Simulation summary

BiSbS3, freestanding sheet, 2L, θ = 180°, S atop S / revPBE+D3(BJ) (remark: doubtful) / ionization potential (IP) 5.97 eV
tetragonal AlInGaSb3 (space group P-4m2), (1,1) superlattice / MACE-MPA-0 (machine-learned potential) / Debye characteristic temperature from elastic data 221.1 K
monoclinic Al2Ga2N2PAs (space group Pm), (1,1) superlattice / DFT-PBEsol / mean Ga NN distance 2.044 Å / mean Al NN distance 1.961 Å
tetragonal ZrNbCN (space group P4mm), (2,2) superlattice / DFT-PBE / atomic volume 11.8 Å^3/atom